According to r2SCAN, a Zn atom (bonded to 4 O; 2.16 Å from the defect) at an O vacancy holding one H (charge +1; as H on metal; the missing O was bonded to 2 In and 2 Zn; nearest metals In at 2.0 Å, Zn at 2.2 Å, In at 2.2 Å, Zn at 2.3 Å and Ga at 3.4 Å) in amorphous InGaZnO4 of low density (5.24 g/cm³) (remark: such values missed their lab check; a learned potential made the glass) has a nuclear quadrupole coupling constant C_Q of ⁶⁷Zn of 38.5 MHz and a quadrupolar asymmetry of 0.62.
At the HSE06-D3(BJ)//r2SCAN+rVV10 with a ωB97M-V cluster correction level, the reaction GeH2(g) → GeH2* (addition to dangling bonds; the Ge atom bridges the two sites) at the two atoms of one dimer (bare Si and bare Si) on otherwise saturated Cl/Si(001)-(2×1) surface (2.36 nm² cell) (remark: not checked against measurements) shows an energy change on forming the product from the separated reactants of -3.05 eV.
According to HSE06-D3(BJ)//r2SCAN+rVV10, the reaction C6H12BO3* + H* → C6H13BO3 at a full inhibitor layer of pinacolborane (bound by HBpin + H* → BC6H12O2* + H2; 3.3 per nm²) on amorphous HfO2 surface bearing 6.7 OH groups per nm² (1.19 nm² cell) (remark: r2SCAN+rVV10 missed its lab check on layers' densities and losses; one patch of a glass that a learned potential made) has an activation energy of 1.19 eV, a reaction energy before product desorption of 0.81 eV, a ΔEr (gaseous product desorbed) of 2.16 eV and a product desorption energy of 1.35 eV.
According to ωB97X-D3(BJ), gaseous MoO(SiH2F)F3 has a permanent electric dipole moment (μ) of 0.94 D.
At the HSE06 on r2SCAN geometries level, the (111) intrinsic stacking fault in AsIn (F-43m) (under 2% tensile biaxial strain in the plane) (remark: the cell has little or no gap) shows an electron potential energy discontinuity at the fault, positive if higher on the cation-face side of 0.040 eV.
At the harmonic transition-state theory on r2SCAN+rVV10//rev-vdW-DF2 level, CCN* dissociation into CN* and C* on the Si-terminated PtSi(011) surface (lattice parameters b < a < c) (remark: the same calculation in rev-vdW-DF2 missed its lab check on barriers; the surface itself rearranges) shows a 200 °C forward rate constant, log10(k/s⁻¹) of -11.6, a 300 °C forward rate constant, log10(k/s⁻¹) of -7.4, a 400 °C forward rate constant, log10(k/s⁻¹) of -4.4 and a log10 of the backward rate constant in site⁻¹ s⁻¹ at 300 °C and unit coverages of 0.4.
At the harmonic transition-state theory on RPBE//rev-vdW-DF2 level, Ti(NH3)Cl3(ads) → TiCl3(ads) + NH3(ads) on mixed-terminated (N/Ti) TiN(100) (remark: a lower minimum than the products' lies just after the saddle) shows a log10 of the backward rate constant in site⁻¹ s⁻¹ at 300 °C and unit coverages of 10.3.
According to r2SCAN-D4//PBE0-D3(BJ), the gas-phase reaction SbMe → Sb + Me has a bond dissociation energy at 298 K (as an enthalpy) of 197.3 kJ mol⁻¹.
According to r2SCAN, a freestanding [111]-oriented nanowire, 1.19 nm in diameter, of W (Im-3m) (19 atoms per repeat) has a N_broken/N_bulk for bonds no longer than 3.3 Å in the ideal cut of 23 % and a proportion of under-coordinated atoms in the unrelaxed, as-cut geometry of 63 %.
At the r2SCAN ΔSCF level, the complex formed by a C self-interstitial and B at the C position in 4H-CSi (4H polytype, charge -1, on the C site with 4 Si at 1.89 Å, atom: C with 1 B at 1.45 Å and 3 Si at 1.78 to 1.93 Å, part of the defect) (remark: such values missed their lab check) shows a C 1s core-level binding energy shift relative to the average over C sites in the perfect crystal of -1.89 eV, a C 1s BE shift due to initial-state effects, relative to the pristine bulk value averaged over C sites of -1.79 eV and a final-state term of the C 1s CLS (referenced to the mean of all C sites in the defect-free bulk) of -0.10 eV.
At the PBE0-D3(BJ) level, gaseous Mo(NtBu)2(Me-amd)2 (Me-amd: N,N'-dimethylacetamidinato) shows a d_min(Mo-N), central atom to ligand of 1.732 Å, a longest Mo–N distance from central atom to ligand of 2.424 Å, an intrinsic atomic orbital charge on the central Mo of 1.42 e and an atoms-in-molecules (AIM) charge of the central Mo atom of 2.39 e.
According to HSE06 ΔSCF on r2SCAN geometries, the nearest metal to an H on metal at an O vacancy holding one H (charge +1) in amorphous InGaZnO_x (In/Ga/Zn molar ratio 3/1/1) (remark: not checked against measurements; a learned potential made the glass) has an intersite spread in the chemical shift of the Ga 2p photoelectron binding energy (1σ, restricted to the 4 sites where that atom is Ga) of 0.26 eV.